{"formula": "BaIn2", "sg": "Imma", "xc": "HSE03", "remark": "doubtful: the average over energy may be far from the value at the Fermi level itself, and can even change the other way", "density of states within about 0.4 eV of the Fermi level [states/eV per atom]": 0.253}
{"formula": "rhombohedral SnCdTe2", "sg": "R-3m", "xc": "PET-OMAD-S (machine-learned potential)", "formation energy [eV per atom]": -0.29}
{"formula": "hexagonal SnAgHf", "sg": "P63mc", "xc": "HSE12", "remark": "doubtful: the k-mesh, or the interpolation on it, may be too coarse", "density of states within about 0.2 eV of the Fermi level [states/eV per atom]": 0.333}
{"formula": "trigonal MoNbSSe3", "sg": "P3m1", "xc": "HSE06+D3(BJ)", "density of states within about 0.2 eV of the Fermi level [states/eV per atom]": 0.379}
{"formula": "hexagonal HfTe2", "sg": "P63mc", "case": "biaxially strained by +1% in the (0001) plane", "xc": "optB88-vdW", "remark": "without LO-TO splitting", "highest zone-center phonon [cm⁻¹]": 173}
{"formula": "rhombohedral Al2Ga2P3Sb", "sg": "R3m", "case": "fixed Ga2Al2P3As cell", "xc": "DFT (r2SCAN)", "theoretical smallest direct gap [eV]": 0.401}
{"formula": "tetragonal HgAg2GeSe4", "sg": "I-4", "xc": "optB88-vdW", "volume [Å³ per atom]": 27.4}
{"formula": "cubic FeRuZrGe", "sg": "F-43m", "xc": "hybrid DFT (HSE06)", "volume [Å³ per atom]": 14.3}